Calculated properties

* 4H-SiC(1-100)/SiO2 interface structure, C atom (bonded to 3 Si at 1.83 to 1.84 Å; 2.6 Å from the defect's centre; 0.5 Å into the 4H-SiC from the interface) at interstitial H (charge 0; spin moment 1 μB; 1.8 Å into the amorphous SiO2 from the interface) in a stack: HSE06 (remark: one small model of the interface; its carriers may lie in a trap of the stack's own; the H stays a proton, with its electrons on the stack's own atoms) IAO-derived net atomic charge q(C) in the ground state -0.86 e